[MACE-MPA-0 (machine-learned potential)] Sr2TiSnO6 (I4/m): V/N = 12.9 A^3/atom
[DFT (PBEsol)] cubic BaTiO3 (Pm-3m), under biaxial strain of -1.5% in the (110) plane: calculated minimum vertical band gap = 1.820 eV [experiment: unstrained BaTiO3 (Pm-3m): band gap = 3.41 eV (thermal gap from high-temperature equilibrium conductivity (above 600 C), conductivity minimum vs PO2)]